First-principles data

tetragonal Al$_4$Pd$_3$Ca$_2$Ge (space group #115), strontium atom occupying a calcium lattice site (SrCa), substitution level 1/8 by r2SCAN+rVV10+SOC -> density of states within about 0.4 eV of the Fermi level 0.436 states/eV per atom
monoclinic SnY$_3$Te$_2$ (space group #12) by r2SCAN+SOC -> density of states within about 0.4 eV of the Fermi level 0.331 states/eV per atom